Simulation summary

Compound & Symmetry & System & Theory & Result \\
\hline
anti-CdI2-type Ti$_2$O & - & (10-10) surface, 7.7 Å film & r²SCAN & work function 3.76 eV \\
RuNi & R-3m & - & r²SCAN & cell volume per atom 12.2 Å³/atom \\